DFT results

formula; space group; theory; remark; excess enthalpy over a mechanical mixture of C2/c ZrMoO5 and C2/c HfMoO5 [meV/atom]
Mo2ZrHfO10; P-1; TPSSh; doubtful: it includes the strain energy of another functional's geometry; -0.330